Calculated properties

## Cs₂ReFBr₅(100) slab [I4mm, tetragonal], d_slab = 7.5 Å
GGA-PBEsol results
remark: not the ground state
specific surface energy: 0.08 J m-2